Calculated properties

With r²SCAN, we obtain for monoclinic Sr2SbO2Se2 (#12) a ħω_p (intraband, unscreened) of 2.04 eV, a minimum unscreened ħω_p over polarizations of 0.54 eV, a position of the lowest plasmon resonance of 1.13 eV, an interband absorption edge of 1.91 eV, an extent of the optically clear region above the plasmon energy of 0.78 eV and an opaque-surface solar absorptance α_sol of 76 %.

With r²SCAN, we obtain for SmRu2B2 (Fddd) a B quadrupolar coupling magnitude of 1.15 MHz and a highest NQR transition frequency for B of 0.611 MHz.